WF6 adsorbate on a free graphene layer, adsorbed as the whole molecule, 0.77 per square nanometre; r2SCAN+rVV10; net atoms-in-molecules (Bader) charge on the adsorbate: -0.17 e; work function change upon adsorption: 0.94 eV
amorphous InGaZnO4 (a-InGaZnO4), O atom (bonded to 3 Ga; 3.08 Å from the defect) at an O vacancy (charge +2; the missing O was bonded to 1 In, 1 Ga and 1 Zn; nearest metals In at 1.7 Å, Zn at 2.1 Å, Zn at 3.0 Å, Ga at 3.1 Å and Ga at 3.4 Å); DFT (r2SCAN) (remark: not checked against measurements; a learned potential made the glass; includes a lasting rearrangement of the glass; without the cell's charged background, about 0.2 eV higher per unit of positive charge; with the core hole its sign may differ); initial-state O 1s binding energy relative to the average for oxygen in the defect-free film: 0.40 eV; ΔEB(O 1s, initial state) with respect to the same site in the defect-free cell: -0.34 eV
CHCHCH* → C2H2* + CH* reaction on silicon-terminated PtSi(011) (axes b < a < c); rev-vdW-DF2 (remark: not checked against measurements; the surface itself rearranges); energy change of the surface reaction, each species adsorbed on its own: 1.35 eV
O vacancy with added F near the interface of orthorhombic Hf0.5Zr0.5O2(100) on amorphous SiO2, 0.3 Å from interface 1, on the orthorhombic Hf0.5Zr0.5O2 side; DFT (r2SCAN) (remark: one site in one model; not checked against measurements); binding energy of F relative to a free F atom (positive if bound), charge state +1 before and after binding: 7.05 eV; binding energy of F relative to a free F atom (positive if bound), charge state 0 before and after binding: 4.14 eV; binding energy (positive if bound) relative to a free F atom (Fermi level at the VBM of orthorhombic Hf0.5Zr0.5O2): 3.28 eV; binding energy (positive if bound) relative to a free F atom (Fermi level at mid-gap of orthorhombic Hf0.5Zr0.5O2): 5.50 eV; binding energy (positive if bound) relative to a free F atom (Fermi level at the CBM of orthorhombic Hf0.5Zr0.5O2): 4.45 eV
electron-impact dissociative attachment of TaOF gas forming TaF and O⁻; PBE0-D3(BJ)//ωB97X-D3(BJ) (remark: not checked against measurements); 0 K thermochemical threshold energy: 6.46 eV
Mo adatom (single) on Mo(110), top layer Mo_3Si in composition; r2SCAN+rVV10 (remark: the added element's arrangement is assumed); energy change for site exchange with a surface atom: -1.000 eV
low quartz (silica), Sn_Si-V_O pair, net spin moment: 1 μB for charge -1, 0 μB for charge -2; DD-r2SCAN (remark: the same atoms are lower as another defect; such values missed their lab check); 0 K emission peak width (FWHM) for capture of a VBM hole by the -2 charge state: 0.59 eV
amorphous Si3N4, surface groups: 4.3 NH2/nm² + 4.3 NH/nm², reaction NH2* + butanal → N=C4H8* + H2O, in-plane cell area 1.16 nm²; r2SCAN+rVV10 (remark: not checked against measurements; its edge-sharing tetrahedra may be unusually reactive; one patch of a glass that a learned potential made; the slab has a lower form); reaction energy with the products still adsorbed, referenced to the separated reactants: -0.48 eV; E(separated products) − E(separated reactants): 0.12 eV; ΔE_des (gaseous product): 0.61 eV
reaction TaCp(CO)4* → TaCp(CO)3* + CO* on Si-terminated TaSi2(10-12); harmonic transition-state theory on optB88-vdW//rev-vdW-DF2 (remark: the same calculation in rev-vdW-DF2 missed its lab check on barriers; the surface itself rearranges; no saddle, and the path may rise further); log10 kf(200 °C) in s⁻¹: 8.8; log10 kf(300 °C) in s⁻¹: 9.3; log10 kf(400 °C) in s⁻¹: 9.7; common logarithm of the rate constant of the back reaction in s⁻¹ per site, at 300 °C and unit coverages: -5.3
HZO in Pc, Si_Hf-V_O pair, chemically ordered alloy, most stable configuration at every charge state; hybrid DFT (HSE06) (remark: its two charges lie on unlike sites or axes; not checked against measurements); (2+/0) transition level above the valence band: 4.17 eV; ∂(ε(+2/0) − E_VBM)/∂P: 25 meV/GPa; pressure coefficient of the depth of the (+2/0) charge transition level below the conduction band edge: -14 meV/GPa
fluorosilicate glass (SiOF) with 7 atomic percent fluorine (model composition Si36F8O68), reaction Si-O + HCl → Si-Cl + H-O of one molecule with one Si-O bond, local geometry of one site selected for a low transition state: Si–O 1.62 Å, Si–O–Si 131°, 4 O nearest neighbours at the attacked Si, 2 Si at the leaving O; r2SCAN on r2SCAN+rVV10 geometries (remark: the same calculation in r2SCAN+rVV10 missed its lab check on reaction energies; the glass is a bond-switching model); reaction energy relative to the gas-phase molecule and the pristine glass (negative = exothermic): 0.96 eV
half-Heusler MgAuSn; DFT (PBEsol) (remark: not checked against measurements); areal ballistic conductance for transport normal to the (001) plane: 0.619 ×10¹⁵ S/m²; areal ballistic conductance for transport normal to the (110) plane: 0.612 ×10¹⁵ S/m²; areal ballistic conductance for transport normal to the (111) plane: 0.635 ×10¹⁵ S/m²; average Sharvin conductance per unit area over all plane orientations: 0.622 ×10¹⁵ S/m²
amorphous In-Ga-Zn-O (In:Ga:Zn = 3:1:2), O atom (bonded to 2 In and 2 Zn at 1.86 to 2.35 Å), defect-free, melt-quenched sample 3; DFT (r2SCAN) (remark: such values missed their lab check; a learned potential made the glass); ¹⁷O quadrupolar coupling constant C_Q: -3.16 MHz; electric field gradient asymmetry parameter: 0.65
3C-silicon carbide, migration of the Sn interstitial, path: the lowest for long-range travel, charge +4; DFT (r2SCAN) (remark: a rival form or path lies close; not checked against measurements); activation volume for migration (positive when the barrier increases with pressure): 2.4 Å3; strain derivative of the migration barrier for biaxial strain in the (001) plane (tensile positive), minimum over orientations: -173 meV/%; rate of change of the diffusion barrier with equibiaxial tensile strain in the (001) plane, highest value over orientations: 19 meV/%; min. dE_m/dε over orientations (uniaxial stress ∥ [110], tensile ε > 0): -188 meV/%; (∂Em/∂ε)_max over orientations, uniaxial stress along [110], tension positive: 71 meV/%
layered hexagonal (held flat) Al0.75Sc0.25N with In on 2.08% of the cation sites, stress-free, one quasi-random Al35Sc12InN48 cell; HSE06 on r2SCAN+rVV10 geometries (remark: this method missed its lab check); computed bandgap (counting any defect levels): 3.13 eV
dissociation step *Al(CH3)F2 → *AlF2 + *CH3 on the (110) facet of NiAl terminated by both Al and Ni; optB88-vdW//rev-vdW-DF2 (remark: this method puts whole depositions too far uphill); energy change of the surface reaction, each species adsorbed on its own: 0.80 eV
the reaction CH3C(CH3)NC(CH3)(O)O* → CH3C(CH3)N* + CH3C(O)O* on Cu(111); r2SCAN+rVV10//rev-vdW-DF2 (remark: the same calculation in rev-vdW-DF2 missed its lab check); Ea from the adsorbed reactant: 0.26 eV
two-atom system of uncharged Nb and Ru in free space, lowest-lying state found, measured from the free-atom dissociation limit; scalar-relativistic MP2 (remark: not checked against measurements); pair potential V(r) at r = 1 Å: 175.6 eV; pair potential V(r) at r = 1.1 Å: 101.6 eV; pair potential V(r) at r = 1.2 Å: 57.31 eV; pair potential V(r) at r = 1.3 Å: 30.01 eV
gaseous Mo(CO)2(PF3), name: dicarbonyl(trifluorophosphine)molybdenum; ωB97X-D3(BJ); stockholder (Hirshfeld) charge on Mo: 0.43 e; net charge on each carbonyl ligand from Hirshfeld population analysis: -0.18 e; Hirshfeld charge on coordinated phosphorus trifluoride: -0.08 e
loss of one F atom from adsorbed IrF2 to the Al/Ir-terminated IrAl(110) surface, leaving IrF* and F*; RPBE//rev-vdW-DF2 (remark: the surface itself rearranges); Ea from the adsorbed reactant: 0.48 eV
orthorhombic copper monotelluride, relaxed using the r2SCAN functional, a the shortest axis and c the longest; r2SCAN + spin-orbit coupling (remark: without dispersion, so weakly bound layers or chains may lie too far apart; the lattice has imaginary phonons at 295 K in one or more functionals); areal ballistic conductance for transport normal to the (001) plane: 0.0616 ×10¹⁵ S/m²; areal ballistic conductance for transport normal to the (100) plane: 0.590 ×10¹⁵ S/m²; areal ballistic conductance for transport normal to the (010) plane: 0.442 ×10¹⁵ S/m²; areal ballistic conductance for transport normal to the (110) plane: 0.621 ×10¹⁵ S/m²; areal ballistic conductance for transport normal to the (101) plane: 0.541 ×10¹⁵ S/m²; areal ballistic conductance for transport normal to the (011) plane: 0.389 ×10¹⁵ S/m²
single H atom bound to the Ni/Si-terminated NiSi(111) slab already bearing 3.5 Cl adatoms per nm², slab cell with a surface area of 1.16 nm²; rev-vdW-DF2 (remark: the layer rearranges into a higher form than its reference, and a lower one may exist); shortest interfacial H–Si bond, adsorbate H to surface Si: 1.50 Å
diamond cubic silicon in Fd-3m, point defect Hf_i, charge +1, spin 3/2, about Td symmetry, nucleus: Hf with 10 Si at 2.51 to 2.80 Å, part of the defect and with the most spin; DD-PBE0 on HSE06 geometries (remark: hardly checked against measurements for such a metal; the orbital term is left out, and may be large; the isotropic part lacks core polarization); isotropic hyperfine coupling constant of ¹⁷⁷Hf: -0.25 MHz; dipolar ¹⁷⁷Hf hyperfine coupling constant T (A∥ = a_iso + 2T): 0.00 MHz
clean Pt(111), inhibitor layer of (dimethylamino)trimethylsilane (bound by SiMe3(NMe2) → SiC5H14N* + ½ H2), in-plane cell area 1.67 nm²; RPBE//r2SCAN+rVV10 (remark: r2SCAN+rVV10 missed its lab check on layers' densities and losses); saturation uptake per unit area, until sites run out or further molecules gain over 0.8 eV less than the first: 1.8 molecules per nm²
tungsten in Im-3m, In solute atom at an W lattice site, coherent TB on (112),; DFT (r2SCAN); Bader charge on In at the site closest to the fault plane: 0.10 e; distance between indium and its closest atom, for In on the site nearest the fault plane: 2.81 Å; indium Bader net charge away from the fault (bulk-like site): 0.10 e; nearest-neighbor distance of In far from the fault: 2.812 Å; V_rel (far from the fault): 3.4 Å3
the gas-phase ion-pair formation e⁻ + Ta(NEt)Cl3 → TaCl3⁻ + NEt⁺ (rearranged) + e⁻; r2SCAN-D4//ωB97X-D3(BJ) (remark: not checked against measurements; a ground state's spin is unsure); 0 K thermochemical threshold energy: 11.61 eV
hydroxylated α-Al2O3(0001) surface with 15.3 bridging OH groups per nm², band of the Hf-O stretch of O bonded to two Al and Hf (mixed with the skeletal bend at Al bonded to six O; Al-O stretch of O bonded to two Al and Hf; one mode per cell) at the reacting site after the step O-H* + HfI4 → O-HfI3* + HI, 1.4 nm² per periodic cell; r2SCAN+rVV10 (remark: not checked against measurements; the product may have lower forms); IR band intensity per simulation cell (electric field along the surface normal): 120 km/mol
the reaction CH3CO* → CH3* + CO* on Ru(10-15); optB88-vdW//rev-vdW-DF2 (remark: not checked against measurements); energy change of the surface reaction, each species adsorbed on its own: -0.63 eV
gaseous Si(NMe2)2(OEt)⁻, singlet, anion of: bis(dimethylamido)(ethoxo)silicon; ωB97X-D3(BJ); smallest silicon–nitrogen internuclear separation (central atom to ligand): 1.799 Å; maximum centre-to-ligand Si–N distance: 1.830 Å; interatomic distance d(Si-O): 1.753 Å; ∠N–Si–N: 97 degrees; smallest ∠(N–Si–O): 93 degrees; widest N–Si–O angle: 103 degrees
(111)-oriented CoSi2 with a bare surface ending in the atomic planes Si, Co, Si, surface Co atom (bonded to 7 Si, and to Si of the adsorbate; 0.5 Å below the adsorbate-free surface's top heavy atom) beside reacted SiH2I2 (split into SiH2 (on Co and Si) and 2 × I (on Co and Si)), adsorbed at an areal density of 0.91/nm²; PBEsol ΔSCF on r2SCAN+rVV10 geometries (remark: its lab check passed, but had no case like this; its calibration, in a metal, may not carry over; other products may be lower); Co 2p3/2 binding energy (referenced to the Fermi level, calibrated to one measured line): 778.60 eV
intermediate of the gas-phase reaction Mo(MeCp)(CO)2(NO) + Si(NH2)4 → Mo(NH2)(CO)2(NO) + Si(NH2)3(cyclo[C(CH3)CHCHCHCH]), singlet, with both the old and the new bonds; second reactant: a molecular model of an amino group; surface modeled: silicon nitride; ωB97M-V//ωB97X-D3(BJ) (remark: not checked against measurements); relative enthalpy at 298 K (vs. separated reactants): 126.0 kJ/mol
gas-phase ion-pair formation e⁻ + ZnEt(NHtBu) → Zn(NHtBu)⁻ + C2H5⁺ + e⁻; r2SCAN-D4//ωB97X-D3(BJ) (remark: not checked against measurements); 0 K thermochemical threshold energy: 9.81 eV